Formula & System & Method & Remark & Result \\
\hline
Si₂H₆ on rhodium(111) with a Me-amd precoverage of 2.5 per nm² & 1.57 nm² cell, Me-amd: N,N'-dimethylacetamidinate & rev-vdW-DF2 & it may split as it lands & Si-H bond length within the adsorbate 1.49 Å; Si-Si bond length within the adsorbate 2.35 Å \\
SiH₄ on the hfac-covered Ir(111) surface (1.9 hfac nm⁻²) & 1.61 nm² cell, hfac: hexafluoroacetylacetonate & rev-vdW-DF2 & it may split as it lands & Si-H bond length within the adsorbate 1.49 Å \\